Computed values

Ta2VN3 [P-6], Hf substituting for Ta (6-fold site), 25% Hf by r2SCAN+rVV10 → near-Fermi-level density of states (DOS, window half-width ≈ 0.4 eV) 0.181 states/eV per atom
MgAg2 [Immm], (001) face, 4.4 Å film by DFT-r2SCAN → E_vac − EF 4.11 eV
WMo3Se2Te6 [Pm] by DFT-r2SCAN (remark: doubtful: it includes the strain energy of another functional's geometry) → enthalpy of formation -0.30 eV/atom
Ti2CN [P4/mmm], (110) surface, 8.6 Å film by DFT-r2SCAN → E_vac − EF 3.44 eV
Pt5Au3 [I4/mmm] by PET-OMAD-S (machine-learned potential) → V/N 15.7 Å^3/atom
Si4SeS7, sheet by PET-OMAD-S (machine-learned potential) → enthalpy of formation -0.64 eV/atom
D022 VAl3, (100) face, 7.5 Å film by DFT (LDA) → total magnetic moment per atom 0.06 μB per atom
NiCuAl [P3m1], (11-20) face, 6.7 Å film by DFT-PBE → specific surface energy 1.44 J m⁻²
LiCuClBr [P3m1], (11-20) face, 7.8 Å film by r2SCAN+D3(BJ) → E_vac − E_VBM 5.40 eV
Sn3SeTe2 [P-3m1], (11-20) face, 6.7 Å film by PET-OMAD-S (machine-learned potential) → specific surface energy 0.53 J m⁻²
NbMoSe4 [Cm], two-dimensional crystal, 2 layers by PBE+D3(BJ) → near-Fermi-level density of states (DOS, window half-width ≈ 0.2 eV) 0.634 states/eV per atom
ZrMoP [P-62m], (10-10) face, 11.9 Å film by DFT-PBE → E_vac − EF 3.29 eV
Pt4Ag4Mg3Pb [Pmm2] by DFT (LDA) → ρ 11.66 g/cm3, average distance from each atom to its closest neighbor 2.735 angstrom, a 5.195 angstrom, length of lattice vector b 5.475 angstrom, lattice parameter c 7.469 angstrom, mean bond length at the Pb site for 16-fold coordination 3.189 angstrom
YInZn2Si2N6 [P1] by PET-OMat-S (machine-learned potential) → V/N 12.4 Å^3/atom
CuGaS2 [Pmn2_1], Ge incorporated on the Ga sublattice (Ge_Ga), 25% Ge by LAK (remark: doubtful) → near-Fermi-level density of states (DOS, window half-width ≈ 0.4 eV) 0.218 states/eV per atom
Pt2Ge [I4/mmm] by PET-OMAD-S (machine-learned potential) → GH 53.42 GPa, Young's modulus E in the Hill approximation 146.4 GPa, elastic tensor component C11 254.7 GPa, elastic tensor component C12 204.3 GPa, elastic tensor component C13 149.9 GPa, elastic tensor component C33 211.8 GPa
Na3Cl2Br [I4/mmm], neutral Na vacancy (V_Na) (next to 4 Br and 2 Cl), 30-atom cell, from the pure elements by MACE-MPA-0+D3(BJ) (machine-learned potential) → formation energy E_f 3.88 eV
SnGeSSe [R3m], (11-20) face, 6.0 Å film by DFT-r2SCAN → specific surface energy 0.32 J m⁻²
In4SeS3 [Pm], I substituting for S (site 1 of 3), 1 in 12 by PET-MAD-S 1.6 (machine-learned potential) (remark: doubtful: it relaxed to a cell whose proportions differ from the given one's by over 8%) → substitution energy E_sub 0.73 eV
Tl [P6_3/mmc], Sn on a lattice site (Sn_Tl), 1 in 36 by DFT-PBEsol → substitution energy E_sub -0.01 eV
Au4Ga7Al [Amm2], neutral Au vacancy (V_Au) (next to 2 Al and 6 Ga), 24-atom cell, from the pure elements by PET-OMAD-S (machine-learned potential) → formation energy E_f 1.64 eV
Sb4STe5 [P-1] by PET-OMAD-S+D3(BJ) (machine-learned potential) → V/N 28.4 Å^3/atom
ilmenite-type MgSnO3 [R-3], Li incorporated on the Mg sublattice (Li_Mg), 1 in 8 by PBE+D3(BJ) (remark: doubtful: it includes the strain energy of another functional's geometry) → substitution energy E_sub 3.90 eV
Zn2SSe [P3m1], Ga substituting for Zn (next to 3 S and 1 Se), 1 in 18 by DFT-PBEsol → a 3.902 angstrom, lattice parameter c 6.378 angstrom, mean dopant-site bond length (CN = 4) 2.489 angstrom, relative change in volume per atom 1.267 %